When CH$_{2}$CH* + O* → CH$_{2}$C* + OH* on Ir(100) is calculated with rev-vdW-DF2, the breaking C-H bond distance at the TS is 1.37 angstrom, the transition-state H–O distance for the bond being formed is 1.20 angstrom, the abs(ν$_{imag}$) at the TS, rigid slab is 1296 cm⁻¹, the transition-state net Bader charge of the adsorbate is -0.80 e and the ΔE$_{ZPE}$‡ for the forward reaction is -0.04 eV. When (CH$_{3}$)$_{3}$CNH$_{2}$* → CH$_{3}$C(CH$_{2}$)(CH$_{3}$)NH$_{2}$* + H* on Ru(0001) already carrying 2.0 × 10¹⁴ CH$_{2}$CHCHCH$_{2}$/cm² (1.02 nm² surface supercell) is calculated with rev-vdW-DF2, the breaking C-H bond distance at the TS is 1.53 angstrom, the abs(ν$_{imag}$) at the TS, rigid slab is 988 cm⁻¹, the transition-state net Bader charge of the adsorbate is -0.12 e and the ΔE$_{ZPE}$‡ for the forward reaction is -0.18 eV. We ran rev-vdW-DF2 on the reaction Rh(acac)(cod)* → Rh(CH3C(O)CHC(CH2)O)(cod)* + H* on Rh(111) precovered with 4.5 C2H5 per nm² (1.57 nm² cell, acac: acetylacetonate, cod: 1,5-cyclooctadiene) and found that its breaking C-H bond distance at the TS is 1.59 angstrom, its abs(ν$_{imag}$) at the TS, rigid slab is 901 cm⁻¹, its transition-state net Bader charge of the adsorbate is -0.11 e and its ΔE$_{ZPE}$‡ for the forward reaction is -0.15 eV. We ran rev-vdW-DF2 on the reaction Co(Me-amd)2* → Co(CH3NC(CH2)NCH3)(Me-amd)* + H* on Si-terminated CoSi2(111) precovered with 8.1 H per nm² (1.49 nm² cell, Me-amd: N,N'-dimethylacetamidinate) (remark: the layer has a lower arrangement that the search missed) and found that its breaking C-H bond distance at the TS is 1.81 angstrom, its abs(ν$_{imag}$) at the TS, rigid slab is 521 cm⁻¹, its transition-state net Bader charge of the adsorbate is -1.72 e and its ΔE$_{ZPE}$‡ for the forward reaction is -0.17 eV.